| formula | symmetry | functional | density-of-states mass of the electrons [mₑ] | electron mass in the lightest direction [mₑ] | electron mass in the heaviest direction [mₑ] | electrons' distance to the next band at their edge [eV] | density-of-states mass of the holes [mₑ] | hole mass in the lightest direction [mₑ] |
|---|---|---|---|---|---|---|---|---|
| rhombohedral BiF6Li | R-3 | r2SCAN+rVV10 | 1.23 | 1.20 | 1.34 | 5.00 | 30.91 | 7.70 |